Calculated properties

Crystal & Symmetry & Functional & Result & experiment \\
\hline
Ba₃SrAl₈O₁₆ & P312, #149 & r2SCAN & density 3.93 g/cm³; energy above competing phases 22 meV/atom; cohesive energy 6.24 eV/atom & - \\
ceria (CeO2) & Fm-3m & r2SCAN & density 7.11 g/cm³; cohesive energy 6.94 eV/atom & density = 7.13 g/cm³ (fluorite) \\
Cs2PdF4 & C2/m & r2SCAN & density 4.66 g/cm³; energy above competing phases 11 meV/atom; cohesive energy 3.66 eV/atom & - \\
AlMoO₃ & R-3, #148 & r2SCAN & density 5.83 g/cm³; energy above competing phases 53 meV/atom; cohesive energy 6.10 eV/atom & - \\
Ac₂NiCoO₆ & I4/m, #87 & r2SCAN+U & density 9.07 g/cm³ & - \\
FeNiGe & P63/mmc & r2SCAN & density 8.54 g/cm³; energy above competing phases 52 meV/atom; cohesive energy 4.53 eV/atom; states at Fermi level 0.47 per eV per atom & - \\
CrThTe₃ & Pnma, #62 & r2SCAN & density 7.50 g/cm³; energy above competing phases -4 meV/atom; cohesive energy 4.26 eV/atom & - \\
Fe₂MnGa & Cmcm, #63 & r2SCAN & density 7.67 g/cm³; cohesive energy 3.96 eV/atom; states at Fermi level 0.55 per eV per atom & - \\
EuAsO₄ & Cmcm, #63 & r2SCAN & density 5.44 g/cm³; energy above competing phases 87 meV/atom; cohesive energy 4.95 eV/atom & - \\
Cs₂TlScF₆ & P2₁/c, #14 & r2SCAN & density 5.09 g/cm³; energy above competing phases -5 meV/atom; cohesive energy 4.62 eV/atom & - \\
K₂ZrSiO₅ & Cmcm, #63 & r2SCAN & density 3.68 g/cm³; energy above competing phases 8 meV/atom; cohesive energy 5.91 eV/atom & - \\
Cs₂HgCl₄ & I4/mmm, #139 & r2SCAN & density 4.10 g/cm³; energy above competing phases -5 meV/atom; cohesive energy 2.69 eV/atom & - \\